DFT results

gallium mononitride, tin–vacancy complex (SnGa–VGa), charge -1, spin 1/2, about C1 symmetry, nucleus: Ga with 4 N at 1.92 to 1.96 Å, 1.92 Å from the atom with the most spin, the lower in isotropic coupling's size of 2 such
functional: DD-PBE0 on HSE06 geometries
quadrupole coupling eQVzz/h of ⁶⁹Ga: 13.7 MHz
net spin on the atom (in its Voronoi cell): -0.004 electrons

β-Ga2O3 (space group C2/m), C on O's site next to N on O's site, charge 0, spin 1/2, on the O site with 3 Ga at a mean 1.87 Å and the O site with 3 Ga at a mean 1.87 Å, about Cs symmetry, nucleus: Ga with 4 O at 1.84 to 1.87 Å, 4.75 Å from the atom with the most spin, mean of 2 alike
functional: HSE06
remark: this charge is never the stable one
quadrupole coupling eQVzz/h of ⁶⁹Ga: 15.3 MHz
field-gradient asymmetry η: 0.56
net spin on the atom (in its Voronoi cell): 0.002 electrons
net s spin on the atom (in its PAW sphere): 0.001 electrons
net p spin on the atom (in its PAW sphere): 0.002 electrons
net d spin on the atom (in its PAW sphere): 0.001 electrons